Simulation summary

CaMnPH in P63mc by MACE-MPA-0 (machine-learned potential) (remark: not the ground state; without LO-TO splitting) => maximum zone-center phonon frequency (no LO-TO splitting) 1201 1/cm
CdSbS₂Cl in C2/m, No. 12 by HSE12 (remark: without LO-TO splitting) => maximum zone-center phonon frequency (no LO-TO splitting) 348 1/cm
HgMg3Se2Te2 in R3m by MACE-MPA-0 (machine-learned potential) (remark: without LO-TO splitting) => maximum zone-center phonon frequency (no LO-TO splitting) 276 1/cm
Hf₂CrSi₂ in C2/m, No. 12 by PET-OMat-S (machine-learned potential) (remark: without LO-TO splitting) => maximum zone-center phonon frequency (no LO-TO splitting) 443 1/cm